SnSiSe4 (I-4)
functional: at 0 K, r²SCAN
maximum clamped Pockels coefficient r^S: 8.15 pm/V
highest ratio of constant-strain n³r to relative permittivity along the field: 14.11 pm/V
maximum clamped electro-optic figure of merit n³r: 125.0 pm/V

KVWO<sub>6</sub> (Cc, #9)
functional: at 0 K, r²SCAN
maximum clamped Pockels coefficient r^S: 44.55 pm/V
highest ratio of constant-strain n³r to relative permittivity along the field: 16.57 pm/V
maximum clamped electro-optic figure of merit n³r: 412.6 pm/V

Zn<sub>2</sub>HfTiN<sub>4</sub> (Pc, #7)
functional: at 0 K, r²SCAN
maximum clamped Pockels coefficient r^S: 22.97 pm/V
highest ratio of constant-strain n³r to relative permittivity along the field: 10.72 pm/V
maximum clamped electro-optic figure of merit n³r: 613.9 pm/V